First-principles data

* ordered Hf0.5Zr3.5CN3 [Pm, no. 6]: revTPSS (remark: doubtful: it includes the strain energy of another functional's geometry) ΔE_mix vs. R-3m Hf4CN3 and R-3m Zr4CN3 2.216 meV atom⁻¹
* ordered Hf2.5Zr1.5CN3 [Pm, no. 6]: revTPSS (remark: doubtful: it includes the strain energy of another functional's geometry) ΔE_mix vs. R-3m Hf4CN3 and R-3m Zr4CN3 4.828 meV atom⁻¹
* ordered Hf1.5Zr2.5CN3 [Pm, no. 6]: revTPSS (remark: doubtful: it includes the strain energy of another functional's geometry) ΔE_mix vs. R-3m Hf4CN3 and R-3m Zr4CN3 5.658 meV atom⁻¹